Computed values

With r2SCAN, we obtain for Cu on Ga's site in zinc-blende GaP (space group F-43m) (charge -2) a distance from Cu to P (the 4 nearest P) of 2.27 Å and a stretching force constant between Cu and P (the 4 nearest P) of 4.3 eV/Å².
Calculations on Cu on In's site in zinc-blende InP (space group F-43m) (charge -2) with PBEsol yield a distance from Cu to P (the 4 nearest P) of 2.30 Å and a stretching force constant between Cu and P (the 4 nearest P) of 3.6 eV/Å².